compound & space group & system & method & remark & result \\
\hline
Sn$_{3}$Ge$_{5}$ & R3 & Ge-site Si (next to 4 Ge), 1 in every 20 substituted & r²SCAN & - & density of states within about 0.4 eV of the Fermi level 0.294 states/eV per atom \\
B$_{2}$NAs & Pm & neutral N-on-As antisite (site 1 of 3), calculated in a cell of 24 atoms & r2SCAN+D3(BJ) & - & density of states within about 0.4 eV of the Fermi level 0.147 states/eV per atom \\
CaGa$_{2}$GeTe & P6$_{3}$mc & neutral Ge-on-Ga antisite (next to 1 Ga and 3 Te), calculated in a cell of 30 atoms & PBE & - & density of states within about 0.4 eV of the Fermi level 0.152 states/eV per atom \\
ScTaInC & P$\bar{6}$m2 & neutral Ta vacancy, calculated in a cell of 32 atoms & PBEsol & - & density of states within about 0.4 eV of the Fermi level 0.507 states/eV per atom \\
LaB6 & Pm-3m & C substituting for B, 1 in 24 & PBE+D4 & - & density of states within about 0.4 eV of the Fermi level 0.138 states/eV per atom \\
Hf$_{3}$ZrNb$_{2}$N$_{6}$ & P3m1 & neutral Hf vacancy (site 1 of 3), calculated in a cell of 36 atoms & PBE & - & density of states within about 0.4 eV of the Fermi level 0.314 states/eV per atom \\
Ti$_{2}$S$_{3}$Se & P3m1 & neutral S-on-Se antisite, calculated in a cell of 24 atoms & optB86b-vdW & doubtful: the average over energy may be far from the value at the Fermi level itself, and can even change the other way & density of states within about 0.4 eV of the Fermi level 0.395 states/eV per atom \\
AuAg$_{9}$In$_{2}$ & P4/mmm & - & PBEsol & - & density of states within about 0.4 eV of the Fermi level 0.282 states/eV per atom \\
Li$_{7}$Sn$_{2}$ & Cmmm & Sn-site Cd (next to 14 Li), 1 in every 8 substituted & r²SCAN & - & density of states within about 0.4 eV of the Fermi level 0.228 states/eV per atom \\
rock-salt ZrN & Fm-3m & neutral N vacancy, 32-atom cell & WC & - & density of states within about 0.4 eV of the Fermi level 0.343 states/eV per atom \\
TiTaCN & R3m & - & PBE & - & density of states within about 0.4 eV of the Fermi level 0.339 states/eV per atom \\
Mn$_{2}$Co$_{21}$B$_{6}$ & Fm$\bar{3}$m & neutral Mn-on-Co antisite (14-fold site), calculated in a cell of 29 atoms & PBEsol & - & density of states within about 0.4 eV of the Fermi level 1.146 states/eV per atom; spin polarisation near the Fermi level -23.86 %; net spin moment of the cell 28.01 μB; largest spin moment on one atom 2.336 μB \\
Hf$_{3}$TiC$_{4}$ & Pm$\bar{3}$m & C-site N (next to 4 Hf and 2 Ti), 1 in every 16 substituted & PBEsol & - & density of states within about 0.4 eV of the Fermi level 0.161 states/eV per atom \\
ruthenium aluminide & R$\bar{3}$m & Al-site Ge, doped at 1 in 16, biaxially strained by -1.5% in the (111) plane & PBE & - & density of states within about 0.4 eV of the Fermi level 0.681 states/eV per atom \\
fluorite-type CoSi2 & Fm-3m & Pd substituting for Co, 1 in 8 & r²SCAN & - & density of states within about 0.4 eV of the Fermi level 0.295 states/eV per atom \\
NiSb$_{3}$ & Im$\bar{3}$ & Ni-site Fe, dopant: Fe, 12.5% & PBE & doubtful & density of states within about 0.4 eV of the Fermi level 0.449 states/eV per atom \\